DFT results

* neptunium(IV) fluoride (C2/c): DFT-r2SCAN V/N 15.3 Å3/atom
* Fe3Cu2P6TeO24 (P1): r2SCAN+U modulus of the Fe atomic spin moment with SO coupling 4.02 Bohr magnetons, net spin moment with SOC 4.00 μB per formula unit